Calculations on a SrTiO3–SrHfO3 perovskite superlattice with (001) orientation (1 and 1 cation planes in turn, stress-free, space group Pc, pseudocubic axes a ≤ b, single domain at 0 K and fixed strain) with r²SCAN+rVV10 with PBEsol's Born charges and ε∞ (remark: this method missed its lab check; the cell is polar, so this may be a frozen ferroelectric's response; its symmetry isn't settled; omits the quantum motion that keeps real SrTiO3 non-polar) yield an average static permittivity ⟨ε_s⟩ of 50.1, a static ε_r normal to the layers of 43.2, a static k-value in the a direction of 53.6, a static relative permittivity along the b axis of 53.6 and an ε_c(0) of 43.2.

Calculations on vacancy-compensated Zn-doped zinc-blende GaN (18.8% of cation sites substituted, 6.25% of N sites vacant) (unstressed, disorder represented by a single Ga39Zn9N45 quasirandom cell) with r²SCAN+rVV10 (remark: not checked against measurements) yield an a-axis lattice parameter of 4.533 Å.

Calculations on Ag1 Lu1 Sn1 (P6_3mc) (DFT-r2SCAN optimised crystal structure) with DFT (PBEsol) yield an average carrier speed at the Fermi level of 6.08 ×10⁵ m/s.

Calculations on Ni(CH3C(O)CHC(CH2)O) adsorbed on Ni/Si-terminated NiSi(111) with rev-vdW-DF2 yield a net Bader charge of the adsorbate of -1.47 e, a ΔΦ (after minus before adsorption) at one adsorbate per 1.16 nm² of -0.61 eV and a highest unscaled harmonic adsorbate frequency ω_max of 3096 cm^-1.

With DFT (LDA), we obtain for polar orthorhombic (Pca21) HfO2 with Sc on 12.5% of the cation sites and compensating vacancies on 3.12% of the O sites (stress-free, one quasi-random Hf28Sc4O62 cell) (remark: not checked against measurements) a calculated bandgap (counting any defect levels) of 3.79 eV.

Calculations on the gas-phase reaction e + SiOI2 → SiOI + I⁺ + 2e with PBE0-D3(BJ)//ωB97X-D3(BJ) (remark: not checked against measurements) yield a 0 K thermochemical threshold energy of 13.08 eV.

With hybrid DFT (HSE06), we obtain for vacancy-mediated Cl diffusion on the O sublattice in rutile SnO2 (P4_2/mnm) (path: the lowest for long-range travel, charge +3) (remark: not checked against measurements) an activation barrier for hopping of 1.86 eV.

With DD-PBE0 on HSE06 geometries, we obtain for As on Si's site next to Pt on Si's site in diamond cubic Si (Fd-3m) (charge 0, spin 1/2, about Cs symmetry, nucleus: Si with 3 Si at 2.34 to 2.36 Å and 1 As at 2.38 Å, 3.88 Å from the atom with the most spin, mean of 2 alike) a spin-up minus spin-down electron count in the atom's Voronoi cell of 0.017 electrons.